Simulation summary

When the CrO$_{2}$Cl$_{2}$···SiCl$_{3}$ pre-reaction complex for gas-phase abstraction leading to CrO$_{2}$Cl + SiCl$_{4}$ (doublet) is calculated with ωB97M-V//ωB97X-D3(BJ) (remark: not checked against measurements), the enthalpy relative to the separated reactants at 298 K is -7.7 kJ mol⁻¹.